Computed values

PBEsol gives calcium- and titanium-codoped wurtzite Al0.67Sc0.33N, with 2.08% and 2.08% of cation sites occupied, respectively (stress-free, one quasi-random Al30Sc16TiCaN48 cell, single domain) (remark: the same calculation in r2SCAN+rVV10 missed its lab check) a piezoelectric constant d33 of 34.9 pm/V, a piezoelectric constant d31 of -12.3 pm/V, a piezoelectric constant d15 of -2.6 pm/V and a piezoelectric constant d33,f of a clamped film (along c) of 16.19 pm/V.
HSE06 predicts that vacancy-compensated Sc-doped Pca2₁ Hf0.5Zr0.5O2, Sc on 6.25% of cation sites and vacancies on 1.56% of O sites (stress-free, one quasi-random Hf15Zr15Sc2O63 cell, single domain, axis 1 the long one and 3 along the polarization as counted from fluorite) (remark: not checked against measurements) has a piezoelectric constant d33 of -1.3 pm/V, a piezoelectric constant d31 of -3.5 pm/V, a piezoelectric constant d32 of -2.0 pm/V, a piezoelectric constant d15 of -3.3 pm/V, a piezoelectric constant d24 of 6.6 pm/V and a piezoelectric constant d33,f of a clamped film (along c) of -2.86 pm/V.
LDA predicts that wurtzite AlN with Ga on 12.5% of the cation sites and Y on 12.5% of the cation sites (stress-free, one quasi-random Al36Ga6Y6N48 cell, single domain) (remark: the same calculation in r2SCAN+rVV10 missed its lab check) has a piezoelectric constant d33 of 9.5 pm/V, a piezoelectric constant d31 of -4.1 pm/V, a piezoelectric constant d15 of -4.7 pm/V and a piezoelectric constant d33,f of a clamped film (along c) of 6.05 pm/V.
r2SCAN predicts that AlN (wurtzite), Sc content 27.1% of cation sites (stress-free, one quasi-random Al35Sc13N48 cell, single domain) has a piezoelectric constant d33 of 14.6 pm/V, a piezoelectric constant d31 of -5.4 pm/V, a piezoelectric constant d15 of -2.4 pm/V and a piezoelectric constant d33,f of a clamped film (along c) of 8.85 pm/V.
HSE06 predicts that wurtzite AlN with Ca on 25% of the cation sites and Ti on 25% of the cation sites (stress-free, one quasi-random Al24Ca12Ti12N48 cell, single domain) (remark: the same calculation in r2SCAN+rVV10 missed its lab check) has a piezoelectric constant d33 of 15.7 pm/V, a piezoelectric constant d31 of -6.0 pm/V, a piezoelectric constant d15 of -3.2 pm/V and a piezoelectric constant d33,f of a clamped film (along c) of 8.77 pm/V.
HSE06 predicts that vacancy-compensated Lu-doped Pca2₁ HfO2, Lu on 18.8% of cation sites and vacancies on 4.69% of O sites (stress-free, one quasi-random Hf26Lu6O61 cell, single domain, axis 1 the long one and 3 along the polarization as counted from fluorite) (remark: not checked against measurements; the polar phase is strongly distorted; a more distorted form of the stress-free polar phase is lower) has a piezoelectric constant d33 of 0.5 pm/V, a piezoelectric constant d31 of 2.2 pm/V, a piezoelectric constant d32 of -1.2 pm/V, a piezoelectric constant d15 of 5.4 pm/V, a piezoelectric constant d24 of 11.7 pm/V and a piezoelectric constant d33,f of a clamped film (along c) of 0.60 pm/V.
r2SCAN+rVV10 predicts that Al0.67Sc0.33N (wurtzite), Lu content 16.7% of cation sites (stress-free, one quasi-random Al24Sc16Lu8N48 cell, single domain) (remark: this method missed its lab check) has a piezoelectric constant d33 of 53.4 pm/V, a piezoelectric constant d31 of -19.1 pm/V, a piezoelectric constant d15 of -1.8 pm/V and a piezoelectric constant d33,f of a clamped film (along c) of 20.18 pm/V.
PBEsol predicts that Ga0.75Sc0.25N (wurtzite), Gd content 8.33% of cation sites (stress-free, one quasi-random Ga32Sc12Gd4N48 cell, single domain) (remark: the same calculation in r2SCAN+rVV10 missed its lab check) has a piezoelectric constant d33 of 15.1 pm/V, a piezoelectric constant d31 of -5.8 pm/V, a piezoelectric constant d15 of -4.2 pm/V and a piezoelectric constant d33,f of a clamped film (along c) of 8.80 pm/V.
PBEsol predicts that calcium- and zirconium-codoped wurtzite GaN, with 4.17% and 4.17% of cation sites occupied, respectively (stress-free, one quasi-random Ga44Ca2Zr2N48 cell, single domain) (remark: the same calculation in r2SCAN+rVV10 missed its lab check) has a piezoelectric constant d33 of 4.4 pm/V, a piezoelectric constant d31 of -2.0 pm/V, a piezoelectric constant d15 of -3.7 pm/V and a piezoelectric constant d33,f of a clamped film (along c) of 3.06 pm/V.
LDA predicts that wurtzite GaN with Mg on 12.5% of the cation sites and compensating vacancies on 4.17% of the N sites (stress-free, one quasi-random Ga42Mg6N46 cell, single domain) (remark: the same calculation in r2SCAN+rVV10 missed its lab check; the gap is narrow, which makes responses unsure) has a piezoelectric constant d33 of 4.6 pm/V, a piezoelectric constant d31 of -2.2 pm/V, a piezoelectric constant d15 of -4.7 pm/V and a piezoelectric constant d33,f of a clamped film (along c) of 3.25 pm/V.
LDA gives wurtzite AlN with Ca on 8.33% of the cation sites and V on 4.17% of the cation sites (stress-free, one quasi-random Al42Ca4V2N48 cell, single domain) (remark: the same calculation in r2SCAN+rVV10 missed its lab check) a piezoelectric constant d33 of 9.0 pm/V, a piezoelectric constant d31 of -3.6 pm/V, a piezoelectric constant d15 of -3.5 pm/V and a piezoelectric constant d33,f of a clamped film (along c) of 5.99 pm/V.
PBEsol gives vacancy-compensated Ba-doped Pca2₁ ZrO2, Ba on 9.38% of cation sites and vacancies on 4.69% of O sites (stress-free, one quasi-random Zr29Ba3O61 cell, single domain, axis 1 the long one and 3 along the polarization as counted from fluorite) (remark: not checked against measurements; the polar phase is strongly distorted) a piezoelectric constant d33 of -2.2 pm/V, a piezoelectric constant d31 of 3.5 pm/V, a piezoelectric constant d32 of -4.1 pm/V, a piezoelectric constant d15 of 8.6 pm/V, a piezoelectric constant d24 of 7.7 pm/V and a piezoelectric constant d33,f of a clamped film (along c) of -2.54 pm/V.